First-principles data

Within r2SCAN+D3(BJ)-ATM, Na2LiVS2Se2 (space group P2) is found to have a formation energy of -1.1 eV per atom.

Within DFT-PBEsol, SnCGeSi5 (space group Pmm2) is found to have a formation energy of 0.3 eV per atom.

Within DFT-PBEsol, AuCuZn (space group P3m1, trigonal) is found to have an elastic constant C13 of 102.0 GPa, an elastic constant C33 of 247.2 GPa, an elastic constant C44 of 32.21 GPa, a Drude plasma energy (mean over directions) of 8.237 eV, a Drude plasma energy (in the basal plane) of 8.525 eV and a Drude plasma energy (along c) of 7.628 eV.

Within DFT-r2SCAN, NbS₂ (space group P4₂/mnm, tetragonal) (at a pressure of 2.5 GPa) is found to have a density of states within about 0.2 eV of the Fermi level of 0.510 states/eV per atom.

Within DFT-PBEsol, LaRu2Ga2C (space group P4/mmm) is found to have a volume of 16 Å³ per atom.

RaSrSeTe (space group R3m, rhombohedral) was studied in DFT-PBEsol (remark: without LO-TO splitting), where its highest zone-center phonon frequency equals 134 cm⁻¹.

NiAs-type SnCu (+1.2% biaxial strain parallel to (101̄0)) was studied in DFT-HSE06, where its energy relative to the unstrained cell equals 2.298 meV/atom and its mean in-plane stress, positive in tension equals 1.447 GPa.

Within DFT-r2SCAN, In₃BSb₄ (space group I4̄2m, tetragonal) (remark: without LO-TO splitting) is found to have a highest zone-center phonon frequency of 501 cm⁻¹.

Within optB86b-vdW, ordered MgSi₀.₅Ge₀.₅P₀.₅Sb₁.₅ (space group P1, triclinic) is found to have a formation energy of -0.1 eV per atom.

WMnMoAl (space group F4̄3m, cubic) (cell parameters taken from WMnFeAl) was studied in DFT-r2SCAN, where its lowest optical phonon at the zone centre (negative if imaginary) equals 239.6 cm⁻¹.

Within DFT-PBEsol, Ta₂O₅ (space group Cmmm, orthorhombic) (+2% biaxial strain parallel to (001)) (remark: without LO-TO splitting) is found to have a highest zone-center phonon frequency of 769 cm⁻¹.

Na₂CaO₂ (space group P3̄m1, trigonal) was studied in DFT-PBEsol (remark: without LO-TO splitting), where its highest zone-center phonon frequency equals 408 cm⁻¹.

V₃Cu (space group Cmmm, orthorhombic) (at a pressure of 20 GPa) was studied in rSCAN, where its theoretical band gap equals 0.0 eV.

tetragonal TaNi₃ was studied in DFT (LDA), where its density of states within about 0.2 eV of the Fermi level equals 0.359 states/eV per atom and its mean Fermi velocity equals 4.530 10⁵ m/s.

ordered LiInSe₁.₅Te₀.₅ (space group C2, monoclinic) was studied in HISS, where its theoretical smallest direct gap equals 2.700 eV.

Within DFT-r2SCAN, GaBNP (space group Pmc21) is found to have a transverse speed of sound in a polycrystal of 5.043 km/s and an elastic Debye temperature of 729.9 K.

Within DFT-PBEsol, SC16 GaAs (space group Pa-3) (+1.5% biaxial strain in the (111) plane) (remark: doubtful: differences from other cells or methods may come from unequal k-meshes, smearings or other settings) is found to have a lowest optical phonon at the zone centre (negative if imaginary) of 60.03 cm⁻¹.

HfMo₂C₃ (space group P3̄m1, trigonal) was studied in AM05, where its formation energy equals -0.3 eV per atom.

Within SCAN, Si₄As₇N (space group R3, rhombohedral) (remark: doubtful: it includes the strain energy of another functional's geometry) is found to have an energy of mixing from SiN2 and SiAs2 in the Pa-3 structure of 172.5 meV/atom.

Within DFT-PBEsol, CaPtAsN (space group P4/nmm) is found to have a lowest optical phonon at the zone centre (negative if imaginary) of -60.28 cm⁻¹.

Within MACE-MPA-0 (machine-learned potential), D022 NbAl₃ (-2.4% biaxial strain parallel to (110)) (remark: without LO-TO splitting) is found to have a highest zone-center phonon frequency of 419 cm⁻¹.

ZrAuGe2 (space group P4/nmm) was studied in BLYP, where its density of states within about 0.2 eV of the Fermi level equals 0.488 states/eV per atom.

Co3CuAl2 (space group P4mm) was studied in BEEF-vdW, where its density of states within about 0.4 eV of the Fermi level equals 0.850 states/eV per atom, its spin polarisation near the Fermi level equals -36.22 % and its largest spin moment on one atom equals 1.436 μB.

VSe₂ (space group R3m, rhombohedral) (at a pressure of 4 GPa) was studied in DFT-r2SCAN, where its density of states within about 0.2 eV of the Fermi level equals 0.252 states/eV per atom, its mean Fermi velocity equals 1.868 10⁵ m/s, its spin polarisation near the Fermi level equals -59.36 % and its largest spin moment on one atom equals 1.002 μB.

Within DFT-PBEsol, TaWMo₂N₄ (space group P3̄m1, trigonal) (at a pressure of 3 GPa) is found to have a theoretical band gap of 0.0 eV.

AgGaGeS₄ (space group I4̄, tetragonal) was studied in DFT-PBEsol, where its mean electron effective mass equals 0.26 electron masses.

TiTaNbRu₃ (space group P3m1, trigonal) was studied in PET-MAD-S 1.6 (machine-learned potential), where its volume equals 16 Å³ per atom.

Sr₆Bi₃I₂Br (space group C2/m, monoclinic) was studied in PET-OMat-S (machine-learned potential), where its volume equals 41 Å³ per atom.

TaCu2 (space group Fmmm) was studied in TM (remark: doubtful: the cell isn't fully relaxed), where its volume equals 14 Å³ per atom.

Within LDA+U, Na₂LiFe₃O₆ (space group C2/m, monoclinic) is found to have a net magnetic moment of 1.2 μB per atom.

CuGaSeS (space group Cc, monoclinic) was studied in HSEsol, where its hole mass (harmonic mean over directions) equals 0.355 m_e, its shear modulus (Hill average) equals 36.13 GPa, its Young's modulus (Hill average) equals 94.28 GPa, its highest zone-centre vibration of the computed cell equals 357.5 cm⁻¹, its energy of mixing from CuGaSe2 and CuGaS2 in the I-42d structure equals 5.003 meV/atom and its Poisson's ratio (Hill average) equals 0.305.

Ca6ZrSe8 (space group Fm-3m) (+2.4% biaxial strain in the (111) plane) was studied in PET-OMat-S (machine-learned potential), where its energy relative to the unstrained cell equals 7.631 meV/atom and its mean in-plane stress, positive in tension equals 1.800 GPa.